{"formula": "one adsorbed Ni atom on an Pd(111) substrate", "xc": "PBEsol", "distance to the nearest Pd atom (at the easiest hop's saddle) [Å]": 2.32, "height above the clean surface's outermost atom (at the easiest hop's saddle) [Å]": 1.71, "Bader charge (at the easiest hop's saddle) [e]": 0.28, "magnitude of its Hirshfeld spin moment (at the easiest hop's saddle) [μB]": 1.07}
{"formula": "wurtzite zinc monoxide", "sg": "#186", "case": "vacancy–Ga defect pair (Va_O–Ga_Zn), total magnetization (μB): 1 for q = +2, 0 for q = +1", "xc": "r²SCAN", "remark": "one charge is never the lowest (negative U); the pair isn't bound at some charges; one charge would lose its carrier to a band; such values missed their lab check", "effective phonon energy (charge +2, along the +2/+1 configuration coordinate) [meV]": 12, "relaxation energy (charge +1, from the geometry of charge +2) [eV]": 0.99, "Huang Rhys factor (charge +1, from the geometry of charge +2)": 50, "effective phonon energy (charge +1, along the +2/+1 configuration coordinate) [meV]": 17}
{"formula": "individual Fe adatom at the Pt(111) B-step with triangular microfacets", "xc": "r2SCAN+rVV10", "remark": "the slab's magnetism may be an artefact", "energy at the step's foot relative to the terrace [eV]": -0.797}
{"formula": "monoclinic (P21/c) HfO2 with Ca on 3.12% of the cation sites and W on 3.12% of the cation sites", "case": "stress-free, one quasi-random Hf30CaWO64 cell", "xc": "HSE06", "mean static permittivity (at fixed strain)": 17.6, "lowest principal static permittivity (at fixed strain)": 14.6, "middle principal static permittivity (at fixed strain)": 18.2, "highest principal static permittivity (at fixed strain)": 20.0}
{"formula": "Rh35Ta65 in amorphous form", "case": "melt-quench model", "xc": "PBEsol", "remark": "a learned potential made the glass", "typical distance from Rh to the nearest Rh [Å]": 2.70, "typical distance from Rh to the nearest Ta [Å]": 2.56, "typical distance from Ta to the nearest Ta [Å]": 2.75}
{"formula": "NiAl", "sg": "Pm-3m", "case": "He migration by the interstitial mechanism, under 1 bar of He, as if the solution stayed dilute and no compound formed", "xc": "RPBE + harmonic transition-state theory on rescaled r2SCAN geometries and vibrations", "remark": "not checked against measurements; rough, as the barrier is comparable to kT", "log10 of the permeability in atoms/(m s) (100 °C)": -49.4, "log10 of the permeability in atoms/(m s) (400 °C)": -19.9, "log10 of the permeability in atoms/(m s) (800 °C)": -6.2}
{"formula": "amorphous In-Ga-Zn-O (In:Ga:Zn = 5:1:6)", "case": "O atom (bonded to 1 In and 3 Zn; 3.38 Å from the defect) at an O vacancy (charge +2; the missing O was bonded to 1 In and 2 Zn; nearest metals In at 2.2 Å, Zn at 2.7 Å, Zn at 2.8 Å, Zn at 2.8 Å and Zn at 3.0 Å)", "xc": "HSE06 on r2SCAN geometries", "remark": "such values missed their lab check; a learned potential made the glass; includes a lasting rearrangement of the glass", "quadrupole coupling C_Q of ¹⁷O [MHz]": 2.14}
{"formula": "α-quartz SiO2(10-10) surface with 7.6 vicinal Si-OH groups per nm²", "case": "etch step (*O)2Si(OH)2 + H2O(g) → (*O)Si(OH)3 + *OH (H2O breaking the Si-O back bond, with a neighbouring group of the surface as the proton's relay; once the site has reacted with 1 H2O), supercell cross-section 1.31 nm²", "xc": "HSE06-D3(BJ)//r2SCAN+rVV10 with a CCSD(T) cluster correction", "remark": "not checked against measurements", "adsorption energy before reaction (negative if bound) [eV]": -0.59, "reaction energy (from the separated reactants to the product) [eV]": 0.10}
{"formula": "amorphous In-Ga-Zn-O (In:Ga:Zn = 2:1:3)", "case": "O atom (bonded to 1 In and 2 Ga; 2.96 Å from the defect) at an O vacancy holding one H (charge -1; as H on metal; the missing O was bonded to 1 In and 3 Zn; nearest metals In at 1.6 Å, Zn at 2.0 Å, Zn at 2.0 Å, Zn at 2.2 Å and Zn at 3.1 Å)", "xc": "LAK on r2SCAN geometries", "remark": "such values missed their lab check; a learned potential made the glass; it may ionize in a larger cell; metals trap two of the electrons, and in HSE06 such forms are almost never as stable as charge +1", "quadrupole coupling C_Q of ¹⁷O [MHz]": 4.14}
{"formula": "sigma-9 (114)[1-10] symmetric tilt grain boundary in bcc W containing Cl", "case": "1 solute atom per 0.85 nm²", "xc": "RPBE", "remark": "only its sign in r2SCAN was checked against measurements", "Rice-Wang change in the work of separation per solute atom (negative if embrittling) (solute at its most stable site on either fracture surface) [eV]": -4.69}
{"formula": "amorphous In-Ga-Zn oxide (In:Ga:Zn = 2:3:1)", "case": "O atom (bonded to 1 In and 3 Ga; to 1 In and 2 Ga without the defect; 3.00 Å from the defect) at an O vacancy (charge 0; the missing O was bonded to 2 In and 2 Ga; nearest metals In at 1.9 Å, Ga at 1.9 Å, Ga at 2.4 Å, In at 2.4 Å and In at 3.6 Å)", "xc": "LAK on r2SCAN geometries", "remark": "such values missed their lab check; a learned potential made the glass", "quadrupole coupling C_Q of ¹⁷O [MHz]": 4.17}
{"formula": "O-vacancy–2H complex near the interface of a HfO2 overlayer on Ge(001)", "case": "depth 0.4 Å into a-HfO2 above interface 1, the upper Ge(001) face", "xc": "r²SCAN", "remark": "one site in one model; one charge is only metastable; the passivant doesn't stay bonded at the defect; includes a wider rearrangement of the stack; an unsure charge correction; the same calculation in HSE06 missed its lab check", "transition level above valence band of Ge (+4/+3) [eV]": -0.43, "transition level above valence band of Ge (+4/+2) [eV]": -0.43}
{"formula": "hydroxyl-covered β-Ga2O3(010) slab with 5.8 terminal and 5.8 bridging OH per nm² of surface", "case": "Si atom (in Cl5Si2; bonded to 2 Cl and Si, and to 2 O of the surface) of the adsorbed product of the step O-H* + Si2Cl6 → O-Si(SiCl3)Cl2* + HCl (SiCl3 = trichlorosilyl), areal coverage of 0.73 per square nanometer", "xc": "r2SCAN on r2SCAN+rVV10 geometries", "remark": "the product may have lower forms", "Bader charge of Si (ground state) [e]": 2.56, "Bader charge of Si (with the core hole, counting its charge) [e]": 1.72, "adsorbate's gain of Bader electrons with the core hole (which overstates the charge transfer)": 0.37}
{"formula": "surface reaction MoO(OH)(ads) + H(ads) → MoO(ads) + H2O(ads) on Si-terminated hexagonal MoSi2(10-11)", "xc": "RPBE//rev-vdW-DF2", "remark": "the saddle is only one stage's, and another may be higher; the barrier may be far too high, as the path may not begin at the reactant's lowest pose; DFT didn't follow the whole path", "activation barrier from the separately adsorbed reactants [eV]": 1.91}
{"formula": "CoAl", "sg": "Pm-3m", "case": "in compression along [110], other stresses relaxed", "xc": "r²SCAN", "remark": "run without spin, though a magnetic state lies lower at the highest stress", "transverse strain (along [001], at 0.8% compressive strain) [%]": 0.3, "transverse strain (along [001], at 2% compressive strain) [%]": 0.8, "transverse strain (along [001], at 4% compressive strain) [%]": 1.8, "transverse strain (along [001], at 6% compressive strain) [%]": 3.3, "transverse strain (along [001], at 8% compressive strain) [%]": 5.0, "transverse strain (along [001], at 10% compressive strain) [%]": 7.0}
{"formula": "gaseous Sc(NH2)(OiPr)2", "case": "name: amidodiisopropoxoscandium", "xc": "ωB97X-D3(BJ)", "Hirshfeld charge on the Sc atom [e]": 0.76, "Hirshfeld charge on the amido ligand [e]": -0.25, "Hirshfeld charge on each isopropoxo ligand [e]": -0.25}